First-principles data

Crystal  Space group  Functional  N(E) within ~0.2 eV of E_F [states/eV per atom]
Si2MoVN4  P3m1  DFT-LDA  0.295